Calculated properties

Q: What does rev-vdW-DF2 give for an adlayer of Me-amd on Ru(10-11) (0.93 nm² cell, Me-amd: N,N'-dimethylacetamidinate) (remark: not checked against measurements; a forced packing, past saturation)?
A: The average formation energy ΔE_form per adsorbed species at 4.3 adsorbates/nm², with gaseous CH4, NH3 and H2 as references is 3.53 eV.